## YSiHBrF3 (space group Pm)
r²SCAN results
net magnetization: 0.00 Bohr magnetons per atom

## GaAlBi2 (space group P-4m2)
r²SCAN results
net magnetization: 0.00 Bohr magnetons per atom

## Zn5Sr (space group P6/mmm, no. 191)
r²SCAN results
net magnetization: 0.00 Bohr magnetons per atom

## GaAuS2 (space group Ibam, no. 72)
HSEsol results
net magnetization: 0.00 Bohr magnetons per atom